| Formula | Symmetry | Case | Theory | Remark | Result | lab value |
|---|---|---|---|---|---|---|
| W2AlN | P63/mmc | (10-10) surface, 9.8 Å film | DFT (PBEsol) | - | density of states N(E) averaged over approximately EF ± 0.2 eV 0.530 states/eV per atom | - |
| face-centered tetragonal indium | - | (001) slab, 6.9 Å film | DFT (PBE) | - | density of states N(E) averaged over approximately EF ± 0.2 eV 0.584 states/eV per atom | - |
| trigonal ZrTi2N3 | P-3m1 | (10-10) slab, 8.0 Å film | DFT (r2SCAN) | - | density of states N(E) averaged over approximately EF ± 0.2 eV 0.445 states/eV per atom | - |
| orthorhombic ordered PtGe0.5Si0.5 | Pmma | (100) slab, 9.8 Å film | DFT (r2SCAN) | - | density of states N(E) averaged over approximately EF ± 0.2 eV 0.156 states/eV per atom | - |
| tetragonal Ti2AgZn | P4/mmm | (110) slab, 6.0 Å film | DFT (PBE) | - | density of states N(E) averaged over approximately EF ± 0.2 eV 1.272 states/eV per atom; electron spin polarization in an energy window around EF -9.44 %; maximum local spin moment 0.308 Bohr magnetons | - |
| monoclinic nickel trialuminide | C2/m | - | DFT (PBE) | - | density of states N(E) averaged over approximately EF ± 0.2 eV 0.466 states/eV per atom; average Fermi velocity 6.576 10⁵ m/s | - |
| orthorhombic Fe3NiB2 | Fmm2 | - | DFT-LDA | - | density of states N(E) averaged over approximately EF ± 0.2 eV 0.858 states/eV per atom; electron spin polarization in an energy window around EF -21.22 %; maximum local spin moment 1.833 Bohr magnetons | - |
| gold | - | (111) thin film, about 9 Å thick, with In for the outermost Au | revPBE | doubtful | density of states N(E) averaged over approximately EF ± 0.2 eV 0.382 states/eV per atom | - |
| orthorhombic ordered RuP0.5As0.5 | Pmn2_1 | - | WC | - | density of states N(E) averaged over approximately EF ± 0.2 eV 0.588 states/eV per atom | - |
| titanium monosilicide | - | (010) thin film, about 12 Å thick, with V for the outermost Ti | PW91 | - | density of states N(E) averaged over approximately EF ± 0.2 eV 0.804 states/eV per atom | - |
| hexagonal Pt2Si3 | P6_3/mmc | (0001) slab, 18.0 Å film | DFT (PBEsol) | - | density of states N(E) averaged over approximately EF ± 0.2 eV 0.305 states/eV per atom | - |
| orthorhombic La3Pb7 | Cmmm | - | PBE+rVV10L | - | density of states N(E) averaged over approximately EF ± 0.2 eV 0.546 states/eV per atom | - |
| orthorhombic PdNiSi2 | Pmc2_1 | (010) slab, 17.8 Å film | DFT-LDA | - | density of states N(E) averaged over approximately EF ± 0.2 eV 0.422 states/eV per atom | - |
| monoclinic SnPt2Se6 | C2/m | - | PBE+D3(BJ) | doubtful | density of states N(E) averaged over approximately EF ± 0.2 eV 0.133 states/eV per atom | - |
| Ni2Al5 | R-3m | (11-20) surface, 7.1 Å film | DFT (r2SCAN) | - | density of states N(E) averaged over approximately EF ± 0.2 eV 0.515 states/eV per atom | - |
| 1T-TiTe2 | P-3m1 | sheet, 2 layers | DFT (PBE) | - | density of states N(E) averaged over approximately EF ± 0.2 eV 0.460 states/eV per atom | - |
| Ti2CoPtSi2 | P21/m | (010) surface, 5.6 Å film | DFT (PBEsol) | - | density of states N(E) averaged over approximately EF ± 0.2 eV 0.968 states/eV per atom | - |
| orthorhombic CoNiB2 | Pmn2_1 | (100) slab, 8.9 Å film | DFT (PBEsol) | - | density of states N(E) averaged over approximately EF ± 0.2 eV 0.557 states/eV per atom | - |
| tetragonal TaW2Mo2 | I4/mmm | - | DFT (PBEsol) | - | density of states N(E) averaged over approximately EF ± 0.2 eV 0.374 states/eV per atom | - |
| hexagonal MoPH | P-6m2 | (11-20) slab, 6.1 Å film | DFT (PBE) | doubtful | density of states N(E) averaged over approximately EF ± 0.2 eV 0.247 states/eV per atom | - |
| rhombohedral Ti2CN | R-3m | (11-20) slab, 7.6 Å film | vdW-DF | - | density of states N(E) averaged over approximately EF ± 0.2 eV 0.348 states/eV per atom | - |
| monoclinic Hf2CN | C2/m | (010) slab, 4.9 Å film | DFT (PBE) | doubtful | density of states N(E) averaged over approximately EF ± 0.2 eV 0.467 states/eV per atom | - |
| TiFeB2 | Pmn21 | (100) surface, 9.1 Å film | DFT (PBE) | not the ground state | density of states N(E) averaged over approximately EF ± 0.2 eV 0.584 states/eV per atom; electron spin polarization in an energy window around EF -6.77 %; maximum local spin moment 1.103 Bohr magnetons | - |
| NbWMo2 | Cmm2 | (010) surface, 6.8 Å film | DFT (r2SCAN) | - | density of states N(E) averaged over approximately EF ± 0.2 eV 0.916 states/eV per atom | - |
| hcp Cd | P63/mmc | (0001) surface, 16.9 Å film | DFT (PBEsol) | - | density of states N(E) averaged over approximately EF ± 0.2 eV 0.237 states/eV per atom | - |
| hexagonal niobium dioxide | P6_3/mmc | free-standing 2D crystal, 3 layers | DFT (PBE) | - | density of states N(E) averaged over approximately EF ± 0.2 eV 0.681 states/eV per atom | - |
| CoFe | Pm-3m | - | DFT (PBEsol) | - | density of states N(E) averaged over approximately EF ± 0.2 eV 0.753 states/eV per atom; average Fermi velocity 3.319 10⁵ m/s; electron spin polarization in an energy window around EF -64.67 %; maximum local spin moment 2.683 Bohr magnetons | ordered moment 2.9 μB (for Fe) |
| tungsten disilicide | - | (0001) thin film, about 9 Å thick, with As for the outermost Si | RPBE | - | density of states N(E) averaged over approximately EF ± 0.2 eV 0.624 states/eV per atom | - |
| orthorhombic ZrTiGe2Si2 | F222 | - | r2SCAN+rVV10 | - | density of states N(E) averaged over approximately EF ± 0.2 eV 0.324 states/eV per atom | - |
| 1T-TiSe2 | P-3m1 | sheet, 4 layers | DFT-LDA | - | density of states N(E) averaged over approximately EF ± 0.2 eV 0.320 states/eV per atom | - |
| cubic W3Ag | Pm-3m | (111) slab, 9.2 Å film | BLYP | - | density of states N(E) averaged over approximately EF ± 0.2 eV 0.946 states/eV per atom | - |
| monoclinic HfTiGeSi3 | C2 | - | DFT-LDA | - | density of states N(E) averaged over approximately EF ± 0.2 eV 0.352 states/eV per atom | - |